Computed values

At the PBEsol level, a (110) slab of CaF2-type PtAl2 (t_film = 6.3 Å) (remark: doubtful: the k-mesh, or the interpolation on it, may be too coarse) shows a density of states within about 0.2 eV of the Fermi level of 0.532 states/eV per atom.
At the PBE level, cubic ordered BaZr0.5Ti0.5O3 (Fm-3m) shows a formation energy of -3.18 eV per atom.
According to r²SCAN, Si substituting for P in Ba3BPO3 (P63/mmc) (1 in 6) has a lattice constant a of 5.535 Å, a lattice constant c of 13.57 Å, a mean distance from the doped site to its 8 nearest neighbours of 3.489 Å and a change in volume per atom of 0.422 %.
According to PBE, GaB3Sb4 (Pmm2) has a calculated band gap of 0.00 eV.
At the r²SCAN level, the (001) surface of CoCu5 (P2/m) (6.2 Å film) shows a density of states within about 0.2 eV of the Fermi level of 0.490 states/eV per atom, a spin polarisation near the Fermi level of -20.23 % and a largest spin moment on one atom of 1.789 μB.
According to PET-OMat-S (machine-learned potential), a neutral Ca-on-Mg antisite in CaMg2As2 (P-3m1) (30-atom cell, from the pure elements) has a formation energy of -0.22 eV.
According to PBE+D3, neutral V_{P} in tetragonal ordered Ga0.5Al0.5P (P-4m2) (periodic cell with 32 atoms) (remark: doubtful) has a net spin moment of the cell of 0.478 μB and a largest spin moment on one atom of 0.126 μB.
According to PBEsol, a (100) slab of epsilon-Au3In (t_film = 9.4 Å) has a mean distance to the nearest neighbour of 2.902 Å, a distance between the film's outermost nuclei of 7.508 Å and a shortest distance between two atoms of 2.887 Å.
At the PBEsol level, tetragonal Li2AgNbS4 (P-42m) shows a static dielectric constant of 4.5.
At the r2SCAN+rVV10 level, the (11-20) surface of NiAgAl2 (R-3m) (4.2 Å film) shows a density of states within about 0.2 eV of the Fermi level of 0.665 states/eV per atom.
At the PBE level, neutral V_{Zr} in tetragonal ordered Zr0.5Ti0.5O2 (I-4m2) ((001) biaxial strain ε = +1.6%, 30-atom cell, relative to the pure elements) shows a formation energy of 15.87 eV.
At the PBE level, the (010) surface of PtNiGeSi (Pmc21) (12.0 Å film) shows a surface energy of 1.63 J/m².
At the PW91 level, a (110) slab of tetragonal Li2CaSi (P4/mmm) (t_film = 7.5 Å) (remark: doubtful) shows a density of states within about 0.2 eV of the Fermi level of 0.657 states/eV per atom.
At the PBE level, SnSi4 (C2/m) shows a lattice constant a of 6.976 Å, a lattice constant b of 4.030 Å and a lattice constant c of 16.68 Å.
At the LDA level, a (100) slab of orthorhombic OsS2 (Pnnm) (t_film = 13.5 Å) (remark: doubtful: it includes the strain energy of another functional's geometry) shows a surface energy of 2.53 J/m².
According to PET-OMat-S (machine-learned potential), monoclinic ordered Ta0.5Nb0.5P2 (Cm) has a bulk modulus of 139 GPa.
At the PBEsol level, the (110) surface of NbW2Si6 (C2/m) (8.6 Å film) (remark: doubtful: it includes the strain energy of another functional's geometry) shows a surface energy of 2.56 J/m².
According to PBEsol, cubic ordered PtAl0.25Ga1.75 (P-43m) has a calculated band gap of 0.00 eV.
At the LDA level, Ba substituting for K in RbKH2 (R-3m) (1 in 7) (remark: doubtful: it includes the strain energy of another functional's geometry) shows a substitution energy of 0.17 eV.
According to PBE, an ultrathin sheet of ordered W0.5Mo0.5Se1.5Te0.5 (remark: doubtful) has an electron affinity of 3.89 eV.
According to r²SCAN, the (001) surface of HfZrO4 (P-421m) (12.9 Å film) has an ionization potential of 5.92 eV.
According to r²SCAN, N substituting for O (1-fold site) in Zn4SnSiO8 (F-43m) (1 in 32) has a lattice constant a of 8.413 Å, a mean distance from the doped site to its nearest neighbour of 1.780 Å and a change in volume per atom of 0.060 %.
According to r²SCAN, a (0001) slab of hcp Cu (P63/mmc) (t_film = 22.7 Å) (remark: doubtful) has a work function of 4.80 eV. As measured, Cu (Fm-3m) has a work function of 4.7 eV (photoelectric).
At the WC level, a (11-20) slab of V2CP MAX phase (t_film = 4.6 Å) shows a work function of 4.23 eV.